DFT results

When substitutional Mn on the Ti site (MnTi) in TiRhAs [P31m, #157] (substituted fraction x = 1/9) is calculated with r2SCAN+rVV10 (remark: doubtful: it includes the strain energy of another functional's geometry), the substitution energy is 1.4 eV.
We ran r²SCAN on substitutional Cl on the O site (ClO) (1-fold site) in BaYP2O8 [P-3m1, #164] (substituted fraction x = 1/24) and found that its substitution energy is -0.9 eV.
When substitutional Zn on the Au site (ZnAu) (9-fold site) in BaAu3Si [I4mm, #107] (substituted fraction x = 1/15) is calculated with PBEsol, the substitution energy is 0.3 eV.
When substitutional Sn on the Bi site (SnBi) in LaBiAl2O6 [R3, #146] (substituted fraction x = 1/4) is calculated with PBEsol, the substitution energy is 0.7 eV.
When substitutional In on the Pd site (InPd) (site 1 of 3) in Sr2Pd4CuSn3 [P-4m2, #115] (substituted fraction x = 1/16) is calculated with HSE06, the substitution energy is 1.1 eV.
We ran r2SCAN+SOC on substitutional Mo on the vanadium site (Mo_V) in VNi2Si3 [P-4m2, #115] (substituted fraction x = 1/4) (remark: doubtful: it includes the strain energy of another functional's geometry) and found that its substitution energy is 1.0 eV.
We ran BLYP on substitutional Sb on the Hg site (SbHg) in CsLiHgTe2 [I-4m2, #119] (substituted fraction x = 1/5) (remark: doubtful: it includes the strain energy of another functional's geometry) and found that its substitution energy is 1.7 eV.
When substitutional Cu on the Mn site (CuMn) in MnFe4 [R-3m, #166] (substituted fraction x = 1/7) is calculated with PET-OMat-S (machine-learned potential), the substitution energy is 0.4 eV.
We ran HSE06 on substitutional Zr on the Hf site (ZrHf) in Hf2AlGe4 [P-4m2, #115] (substituted fraction x = 1/8) and found that its substitution energy is -0.4 eV.
We ran PBEsol+D3(BJ) on substitutional Pb on the Ge site (PbGe) (6-fold site) in Al6Ge5 [R-3c, #167] (substituted fraction x = 1/20) (remark: doubtful: it includes the strain energy of another functional's geometry) and found that its substitution energy is 1.1 eV.
When substitutional Ag on the Al site (AgAl) (next to 3 C) in Al8C3N4 [R-3m, #166] (substituted fraction x = 1/24) is calculated with PET-OMAD-S (machine-learned potential), the substitution energy is 4.9 eV.
When substitutional W on the Nb site (WNb) (site 2 of 2) in TaNb2N3 [Imm2, #44] (substituted fraction x = 1/8) is calculated with r²SCAN, the substitution energy is 1.9 eV.
We ran PBEsol on Ni substituting for Cu in Mg2Cu3Ge [P63/mmc] (1 in 18) and found that its substitution energy is -0.4 eV.
We ran MACE-MPA-0 (machine-learned potential) on Si substituting for Ga in La2Au4GaGe3 [P-4m2] (1 in 4) and found that its substitution energy is 0.3 eV.
We ran r2SCAN+D4 on Se substituting for Cl (site 1 of 2) in CuGaCl2I2 [P1] (1 in 12) (remark: doubtful: it includes the strain energy of another functional's geometry) and found that its substitution energy is 1.8 eV.
We ran r²SCAN on substitutional Nb on the Zn site (NbZn) in stannite copper zinc germanium sulfide [I-42m, #121] (substituted fraction x = 1/5) and found that its substitution energy is 1.5 eV.
When substitutional vanadium on the Mo site in Tl2MoO4 (thallium molybdate) [C2, #5] (substituted fraction x = 1/4) is calculated with r²SCAN, the substitution energy is 0.5 eV.
We ran r²SCAN on substitutional Nb on the Sc site (NbSc) in rock-salt scandium monoselenide (substituted fraction x = 1/16) (remark: doubtful) and found that its substitution energy is 2.7 eV.
We ran HSE06 on substitutional Ti on the Sc site (TiSc) in ScIrAu2 [P4/mmm, #123] (substituted fraction x = 1/8) and found that its substitution energy is 1.4 eV.
When substitutional Ni on the Au site (NiAu) in MgYAuCu [F-43m, #216] (substituted fraction x = 1/8) is calculated with r²SCAN, the substitution energy is 1.3 eV.
We ran SevenNet-l3i5 (machine-learned potential) on substitutional Mn on the Sb site (MnSb) (6-fold site) in Sb4Te3 [R-3m, #166] (substituted fraction x = 1/28) and found that its substitution energy is 0.1 eV.
When substitutional Sn on the In site (SnIn) (site 4 of 5) in In5GaP2Sb4 [Pmm2, #25] (substituted fraction x = 1/10) is calculated with SevenNet-l3i5 (machine-learned potential), the substitution energy is 0.5 eV.
When substitutional Rh on the Pd site (RhPd) in Pd3In [Pm-3m, #221] (substituted fraction x = 1/24) is calculated with rev-vdW-DF2, the substitution energy is 0.7 eV.
When Ir substituting for Ti in L12 TiPt3 [Pm-3m] (1 in 8) is calculated with r²SCAN, the substitution energy is 4.4 eV.